Within r²SCAN, the (11-20) surface of Ga2Al3As2Sb3 in R3m (4.2 Å film) is found to have a mean distance to the closest neighbouring atom of 2.502 Å, a height difference between the highest and lowest nuclei in the film of 2.882 Å and a separation of the closest pair of atoms of 2.387 Å.